Simulation summary

filled beta-Mn-type Mo3Ni2N, r2SCAN structure | LAK + Boltzmann transport with a constant mean free path (remark: not checked against measurements) | transverse orbital magnetoresistance Δρ/ρ (averaged over three axes, with field times mean free path at 100 T nm): 2.6 % | transverse orbital magnetoresistance Δρ/ρ (averaged over three axes, with field times mean free path at 1000 T nm): 68 % | longitudinal orbital magnetoresistance Δρ/ρ (averaged over three axes, with field times mean free path at 100 T nm): 1.5 % | longitudinal orbital magnetoresistance Δρ/ρ (averaged over three axes, with field times mean free path at 1000 T nm): 23 %